Computed values

O dangling bond (backed by one Hf) with added H near the interface of amorphous HfO2 on monolayer MoS2, at a depth of 2.0 Å in amorphous HfO2 from interface 1
functional: HSE06+D3(BJ)
remark: one site in one model; a lower structure may be missing; not checked against measurements
binding energy (positive if bound) relative to interstitial H 5.4 Å into the amorphous HfO2 (Fermi level at the VBM of monolayer MoS2): -0.55 eV
binding energy (positive if bound) relative to interstitial H 5.4 Å into the amorphous HfO2 (Fermi level at mid-gap of monolayer MoS2): 1.22 eV
binding energy (positive if bound) relative to interstitial H 5.4 Å into the amorphous HfO2 (Fermi level at the CBM of monolayer MoS2): 1.22 eV